GGA-PBE predicts that PbSnSbBi in No. 160 has a lattice constant a of 4.911 Å, a lattice constant c of 19.95 Å, a density of 7.850 g/cm³, a mean distance to the nearest neighbour of 3.209 Å, a shortest distance from Bi to its first shell of neighbours of 3.232 Å and a longest distance from Bi to its first shell of neighbours of 3.377 Å.